Formula	Case	Theory	Remark	Result
single Ni atom on unsupported pristine trigonal-prismatic (1H) monolayer MoS2 at 2% equibiaxial tensile strain	-	HSE06+rVV10 on r2SCAN+rVV10 geometries	the same calculation in r2SCAN+rVV10 missed its lab check	binding energy (at its deepest site, against the free atom, positive if bound) 2.38 eV; energy relative to the free atom (at the transition state for passing through) 0.21 eV
PhSH adsorbed on bare θ-TaN(0001), ending in Ta	adsorbed without dissociation, 1.12/nm²	vdW-DF2	the surface is metastable, as it has a lower form; at best metastable, as a reacted form is lower in r2SCAN+rVV10	shortest bond from adsorbate C to surface Ta 2.27 Å